Simulation summary

Task: estimate the HSE06 on r2SCAN+rVV10 geometries result for a free-standing (100) film of 6 cation layers cut from antipolar orthorhombic (Pbca) Hf0.5Zr0.5O2 (indexed on a 10.0 × 5.2 × 5.1 Å cell, Hf and Zr in alternate planes, with 1 NH3 taken up on each face per 27 Å² cell) (remark: not checked against measurements).
Answer: E_surf (mean of both faces, relative to the crystal and free NH3 at 0 K) 1.03 J/m², relative energy ΔE taking the bulk m-phase (P21/c) and isolated NH3 at 0 K as zero 338.5 meV per cation and bulk energy difference ΔE, parent phase minus monoclinic (P21/c) phase 55.4 meV per cation